Relaxed structures from a DFT study of the aqueous cleavage of the Ge-Ge bond of Ge(GeH3)2(OH)-GeH3 (a cluster model of germanium) by F⁻ with NH4⁺; 3 further explicit waters, its parts already together

They can include metastable forms and fragments. Learned potentials proposed many of the starting structures.

The reactants' complex (1 F, 4 Ge, 20 H, 1 N and 4 O atoms, singlet), relaxed in B3LYP-D4 in a continuum of water:
30
pbc="F F F"
O 0.197 0.184 -1.393
Ge 1.207 -1.194 -0.697
Ge 2.917 -0.126 0.686
Ge 2.184 -2.346 -2.623
Ge -0.262 -2.687 0.569
F -2.99 1.185 0.976
N -0.622 1.084 2.094
O -2.234 3.362 -0.259
O -2.482 -0.251 -1.112
O 0.451 2.561 -0.092
H -0.774 -0.005 -1.313
H 4.029 -1.15 0.998
H 2.338 0.385 2.02
H 3.546 1.066 -0.066
H 3.102 -3.493 -2.152
H 3.022 -1.37 -3.477
H 1.075 -2.942 -3.517
H -1.437 -3.171 -0.307
H -0.845 -1.997 1.82
H 0.548 -3.918 1.028
H -1.622 1.07 1.729
H -0.247 0.131 2.138
H -0.057 1.649 1.423
H -0.583 1.503 3.028
H -2.482 4.131 0.275
H -2.588 2.572 0.234
H -2.722 0.261 -0.286
H -2.641 -1.181 -0.894
H -0.442 2.958 -0.204
H 0.412 1.727 -0.627

The products' complex (1 F, 4 Ge, 20 H, 1 N and 4 O atoms, singlet), relaxed in B3LYP-D4 in a continuum of water:
30
pbc="F F F"
O 0.483 0.472 -0.366
Ge 0.726 -1.227 0.168
Ge 2.734 -2.063 -0.946
Ge -1.401 -2.428 0.413
Ge -0.81 -0.744 -3.561
F 1.273 -0.976 1.911
N -1.959 1.428 0.155
O -0.584 0.547 3.396
O 2.001 2.429 0.707
O 0.089 3.132 2.551
H -0.561 -1.963 -2.659
H 3.194 -3.351 -0.241
H 3.828 -0.985 -0.847
H 2.407 -2.355 -2.419
H -2.518 -1.633 -0.281
H -1.705 -2.574 1.915
H -1.264 -3.817 -0.232
H 0.504 0.034 -3.745
H -1.867 0.167 -2.915
H -1.318 -1.223 -4.934
H -1.968 2.447 0.242
H -2.312 1.054 1.039
H -2.639 1.182 -0.567
H -0.46 0.826 -0.168
H -0.379 1.465 3.107
H 0.058 -0.005 2.912
H 2.767 2.03 1.147
H 1.514 1.668 0.294
H 0.795 2.93 1.886
H -0.627 3.534 2.036

An intermediate (1 F, 4 Ge, 20 H, 1 N and 4 O atoms, singlet), relaxed in B3LYP-D4 in a continuum of water:
30
pbc="F F F"
O -0.051 1.574 -0.328
Ge 0.873 0.634 -1.562
Ge 3.223 0.349 -0.924
Ge -0.048 1.243 -3.743
Ge 1.201 1.202 2.729
F 0.19 -1.082 -1.306
N 0.002 -1.986 1.381
O -2.671 0.821 0.102
O -2.559 -1.364 -1.657
O -2.091 -0.473 2.442
H 0.38 1.535 0.579
H 3.782 1.713 -0.492
H 3.285 -0.661 0.232
H 3.995 -0.183 -2.144
H -1.58 1.275 -3.619
H 0.494 2.628 -4.131
H 0.393 0.188 -4.768
H 0.025 0.991 3.805
H 2.185 1.934 3.754
H 1.826 -0.258 2.963
H 0.102 -1.73 0.384
H 0.842 -1.682 1.893
H -0.11 -3 1.472
H -0.832 -1.485 1.788
H -2.759 0.058 -0.513
H -1.759 1.153 -0.076
H -2.85 -2.198 -1.259
H -1.584 -1.384 -1.598
H -1.552 0.146 2.966
H -2.353 0.04 1.632

An intermediate (1 F, 4 Ge, 20 H, 1 N and 4 O atoms, singlet), relaxed in B3LYP-D4 in a continuum of water:
30
pbc="F F F"
O -0.597 0.872 -0.834
Ge 0.549 0.338 0.691
Ge 2.525 1.623 0.085
Ge 0.525 -2.046 0.204
Ge -0.888 1.151 2.484
F 1.889 -0.359 2.358
N -2.811 -0.64 -1.225
O -1.769 -1.702 -3.65
O 2.454 1.239 4.308
O 0.392 -0.095 -3.133
H -0.727 1.833 -0.854
H 2.276 2.498 -1.166
H 2.953 2.554 1.24
H 3.71 0.681 -0.224
H 0.063 -2.834 1.449
H -0.41 -2.421 -0.966
H 1.948 -2.526 -0.155
H -0.247 2.354 3.214
H -2.258 1.612 1.933
H -1.141 0.048 3.534
H -2.932 -1.326 -0.474
H -2.569 -1.131 -2.115
H -3.681 -0.111 -1.341
H -2.003 0.013 -0.995
H -0.929 -1.192 -3.519
H -1.512 -2.633 -3.573
H 2.23 0.628 3.549
H 1.709 1.857 4.342
H 0.064 0.302 -2.278
H 1.19 -0.587 -2.888
